DFT results

* SrMgHgAs2 (P3m1): r2SCAN meta-GGA magnetic moment per atom 0.0 μ_B/atom
* YGeTe (P-3m1, trigonal): r2SCAN+D4 magnetic moment per atom 0.0 μ_B/atom
* BiAg32O16N15S8 (P1, triclinic): r2SCANh magnetic moment per atom 0.0 μ_B/atom
* NbAlTe2 (P-3m1, trigonal): DFT (PBEsol) magnetic moment per atom 0.0 μ_B/atom
* Al3La4BaSi7 (P-6m2, hexagonal): DFT (PBEsol) magnetic moment per atom 0.0 μ_B/atom
* K2Mg[B6O7(OH)6]2·4H2O (P-1, triclinic): r2SCAN meta-GGA magnetic moment per atom 0.0 μ_B/atom
* NaBTeO5 (C2/c): r2SCAN meta-GGA magnetic moment per atom 0.0 μ_B/atom
* Ni5Co24 (I-43m, cubic): r2SCAN meta-GGA magnetic moment per atom 1.6 μ_B/atom
* W3Ge (I4/mmm): r2SCAN+rVV10 magnetic moment per atom 0.0 μ_B/atom
* perovskite CeSrO3: DFT (PBEsol) magnetic moment per atom 0.0 μ_B/atom
* HfCoAc2O6 (P21/c, monoclinic): r2SCAN+U magnetic moment per atom 0.0 μ_B/atom
* GaCdBr3 (Pnma, orthorhombic): r2SCAN+rVV10 magnetic moment per atom 0.0 μ_B/atom
* Li2CsSb (P-3m1, trigonal): r2SCAN+rVV10 magnetic moment per atom 0.0 μ_B/atom
* Li2Cu2HgZnSn2S8 (P-4): r2SCAN meta-GGA magnetic moment per atom 0.0 μ_B/atom
* Ta2Zn2NF11 (P4/mmm, tetragonal): HSE06 hybrid DFT magnetic moment per atom 0.0 μ_B/atom
* BiNi2V (P4/nmm, tetragonal): r2SCAN meta-GGA magnetic moment per atom 0.0 μ_B/atom